r²SCAN+rVV10 run on MnZn₄Te₄Se (No. 82) finished: shortest Zn–Se bond length = 2.47 Å, shortest Zn–Te bond length = 2.63 Å, shortest Mn–Te bond length = 2.70 Å
DFT (r2SCAN) run on GaIr₂LaP (No. 129) finished: elastic modulus c11 = 207 GPa, elastic modulus c12 = 164 GPa, elastic modulus c13 = 138 GPa, elastic modulus c33 = 246 GPa, elastic modulus c44 = 81.0 GPa, elastic modulus c66 = 68.4 GPa
DFT (r2SCAN) run on Pt₂NiCo (No. 123) finished: enthalpy of formation = -0.13 eV per atom
DFT (r2SCAN) run on Al₂RhNiCo₂Mn₂ (No. 115) finished: electron occupation of the 4d subshell per rhodium atom = 8.5, Rh 4d-band center vs. EF (occupied states) = -3.02 eV, electron occupation of the 3p subshell per aluminum atom = 2.6, Al 3p-band center vs. EF (occupied states) = -3.58 eV
r²SCAN+rVV10 run on InBrF₂ (No. 12) finished: electron occupation of the 2p subshell per fluorine atom = 5.6, DOS-weighted average of E − E_VBM over occupied F 2p states = -3.14 eV
r²SCAN+rVV10 run on Ca₃Na₂Cl₈ (No. 12) finished: valence-band separation Ev1 − Ev2 = 0.01 eV
hybrid DFT (HSE06) run on C₁₄H₁₇ClN₂ (No. 2) finished: computed minimum vertical gap between the valence and conduction bands = 5.13 eV, computed band gap in the presence of spin-orbit coupling = 4.98 eV
DFT (r2SCAN) run on Ir₃Ge₂P₂ (No. 14) finished: unscreened Drude plasma energy = 3.19 eV, minimum Drude plasma frequency over polarization directions = 2.46 eV, lowest plasmon energy = 21.90 eV, solar absorptance of an opaque sample = 51 %, T_vis of a 10 nm film = 26 %, width of the hyperbolic region = 0.00 eV
DFT (r2SCAN) run on InTcPu₂ (No. 123) finished: net magnetization = 0.00 μB per atom
DFT (r2SCAN) run on Ag₅Mg₄Sc (No. 123) finished: 400–700 nm absorption cross section per volume of a sphere in water in the small-particle limit = 19 μm²/μm³, 700–1350 nm absorption cross section per volume of a sphere in water in the small-particle limit = 3.4 μm²/μm³
r²SCAN+rVV10 shifted to the HSE06 gap run on SiH (No. 164) finished: RI at 589 nm (polarization ⊥ c) = 2.84, refractive index along the c axis at 589 nm = 2.03
DFT (r2SCAN) run on Ag₃F₂ (No. 139) finished: mean atoms-in-molecules (AIM) charge on Ag = 0.50 e, mean atoms-in-molecules (AIM) charge on F = -0.75 e
DFT (r2SCAN) run on Rh2FeGa (Fm-3m) finished: interband contribution to ε2 at 3 eV = 20, interband contribution to ε2 at 5 eV = 6.4
hybrid DFT (HSE06) run on C10H13NO3 (P-1) finished: computed bandgap energy = 3.40 eV
DFT (r2SCAN) run on Ga₂CuPdY (No. 119) finished: real permittivity ε′ at 633 nm = -9.9, Im(ε) at 633 nm = 5.4
DFT (r2SCAN) run on MnZr₂Hf₃ (No. 65) finished: electron occupation of the 5d subshell per hafnium atom = 3.0, Hf 5d-band center vs. EF (occupied states) = -1.76 eV, electron occupation of the 4d subshell per zirconium atom = 3.1, Zr 4d-band center vs. EF (occupied states) = -1.49 eV, electron occupation of the 3d subshell per manganese atom = 6.0, Mn 3d-band center vs. EF (occupied states) = -1.29 eV
DFT (r2SCAN) run on InAg₄ (No. 43) finished: mean atoms-in-molecules (AIM) charge on Ag = -0.11 e, mean atoms-in-molecules (AIM) charge on In = 0.44 e
DFT (r2SCAN) run on CaYB₂O₆ (No. 148) finished: local magnetic moment on O = 0.11 Bohr magnetons
DFT (r2SCAN) run on CsCaInO3 (Cmcm) finished: EFG Vzz (Cs) = 19.1 ×10²¹ V/m², cesium electric field gradient (EFG) asymmetry parameter = 0.02, absolute value of the nuclear quadrupole coupling constant of cesium = 1.59 MHz, Cs NQR frequency ν_NQR (highest line) = 0.340 MHz, EFG Vzz (Ca) = -0.61 ×10²¹ V/m², calcium electric field gradient (EFG) asymmetry parameter = 0.86
DFT (r2SCAN) run on PdRh₂Y₄ (No. 122) finished: Y 4d partial density of states at the Fermi level per eV per Y atom = 0.33, Rh 4d partial density of states at the Fermi level per eV per Rh atom = 0.12, Pd 4d partial density of states at the Fermi level per eV per Pd atom = 0.063
r²SCAN+rVV10 run on SnHfNa₂Se₄ (No. 10) finished: interband contribution to ε2 at 3 eV = 3.8, interband contribution to ε2 at 5 eV = 9.0
DFT (r2SCAN) run on Ni₉Zr₂Y (No. 123) finished: interband contribution to ε2 at 0.5 eV = 3.2, interband contribution to ε2 at 0.75 eV = 2.8, interband contribution to ε2 at 1 eV = 9.8, interband contribution to ε2 at 1.25 eV = 15, interband contribution to ε2 at 1.5 eV = 42, interband contribution to ε2 at 2 eV = 46
DFT (r2SCAN) run on Al₃PdBa (No. 107) finished: enthalpy of formation = -0.49 eV per atom
DFT (r2SCAN) run on Bi₃Zr₁₀Sb₃ (No. 189) finished: electron occupation of the 4d subshell per zirconium atom = 3.2, Zr 4d-band center vs. EF (occupied states) = -1.94 eV, electron occupation of the 6s subshell per bismuth atom = 1.6, Bi 6s-band center vs. EF (occupied states) = -12.09 eV, electron occupation of the 6p subshell per bismuth atom = 3.5, Bi 6p-band center vs. EF (occupied states) = -3.78 eV
r²SCAN+rVV10 run on La₄SbSe₃ (No. 139) (remark: metallic, and in good metals electrons carry most of the heat) finished: B/G = 1.93, longitudinal sound velocity = 4.31 km/s, shear wave velocity = 2.39 km/s, Debye sound velocity vD = 2.66 km/s, Debye temperature = 255 K, minimum lattice thermal conductivity κ_min = 0.53 W/m-K
r²SCAN+rVV10 run on LaSr₂KSe₄ (No. 10) finished: absolute value of the nuclear quadrupole coupling constant of lanthanum = 32.7 MHz, La NQR frequency ν_NQR (highest line) = 6.97 MHz
r²SCAN+U run on Sr₃VB₃O₉ (No. 148) finished: effective DOS Nv (T = 300 K) = 1.8e+21 cm^-3, splitting between the top valence band and the next same-spin band = 0.00 eV, energy separation between the spin-up and spin-down valence-band maxima = 1.56 eV
r²SCAN+rVV10 run on C₈H₈K₂O₈Zn (No. 15) finished: E above hull = 89 meV atom⁻¹, E_coh = 4.90 eV per atom, calculated density = 2.11 g/cc
r²SCAN+U run on FeMgSiO₄ olivine finished: hole effective mass along [001] = 25 m₀, hole eff. mass (a direction) = 45 m₀
r²SCAN+U run on Sr3Nb2MoO9 (P-3m1) finished: electron occupation of the 4d subshell per niobium atom = 2.8, Nb 4d-band center vs. EF (occupied states) = -6.50 eV, electron occupation of the 4d subshell per molybdenum atom = 4.2, Mo 4d-band center vs. EF (occupied states) = -4.67 eV, electron occupation of the 2p subshell per oxygen atom = 5.1, O 2p-band center vs. EF (occupied states) = -5.80 eV
DFT (r2SCAN) run on Zn₃LaAs₃ (No. 62) finished: DOS-weighted average of E − E_VBM over occupied As 4s states = -10.97 eV, electron occupation of the 4p subshell per arsenic atom = 4.4, DOS-weighted average of E − E_VBM over occupied As 4p states = -2.78 eV
DFT (r2SCAN) run on Ru₄CrTa₅ (No. 123) finished: mean atoms-in-molecules (AIM) charge on Ta = 1.02 e, mean atoms-in-molecules (AIM) charge on Cr = -0.24 e, mean atoms-in-molecules (AIM) charge on Ru = -1.22 e